Calculated properties

## HfPdAuGa (space group F-43m)
r2SCAN results
colour CIELAB (L*): 79
colour CIELAB (a*): 1
colour CIELAB (b*): 19
colour CIELAB (C*): 19

## Fr3Pt2O4 (space group #63)
r2SCAN results
electron mass (along c): 3.4 m_e
electron mass (along a): 12 m_e

## NH4Sn(SO4)F (space group P21/c)
r2SCAN+rVV10 results
electron mass (at 19° from a): 0.63 m_e
electron mass (at 19° from the normal to the ab plane): 1.2 m_e
electron mass (along b): 4.8 m_e

## Y3ScAg2 (space group P4/mmm)
r2SCAN results
field gradient Vzz (Sc): -0.25 ×10²¹ V/m²
field gradient's asymmetry (Sc): 0.00
quadrupole coupling size (Sc): 1.32 MHz
highest NQR line (Sc): 0.284 MHz
field gradient Vzz (Ag): -1.89 ×10²¹ V/m²
field gradient's asymmetry (Ag): 0.00

## C16H10F2N2 (space group #14)
r2SCAN+rVV10 results
electron density of states mass: 2.8 m_e
effective density of conduction states at 300 K: 1.2e+20 per cm³
distance to the next conduction band: 0.00 eV
hole mass: 3.9 m_e
hole density of states mass: 6.5 m_e
effective density of valence states at 300 K: 4.2e+20 per cm³

## CaTcO4Br (space group C2/m)
r2SCAN results
volume: 23.3 Å³/atom

## Zr2NiP (space group #11)
r2SCAN results
mean Bader basin volume (Zr): 14.6 Å³
mean Bader basin volume (Ni): 17.5 Å³
mean Bader basin volume (P): 20.0 Å³

## LaRhCuGa2 (space group #119)
r2SCAN results
interband ε2 (3 eV): 9.6
interband ε2 (5 eV): 7.7

## CaNpP2 (space group #166)
r2SCAN results
reflectance (450 nm): 39 %
reflectance (550 nm): 35 %
reflectance (633 nm): 35 %
reflectance (650 nm): 35 %

## Sm2Fe2O3Se2 (space group #139)
r2SCAN results
electrons per atom (filled shells, Se 4p): 4.9
band centre from the valence band top (filled shells, Se 4p): -3.22 eV

## K2BaPuO4 (space group #10)
r2SCAN results
distance to the next valence band of its spin: 0.15 eV

## Mn4ZnGeN2 (space group #187)
r2SCAN results
nearest neighbours (Mn–N): 2.05 Å
nearest neighbours (Mn–Ge): 2.66 Å
nearest neighbours (Mn–Zn): 2.72 Å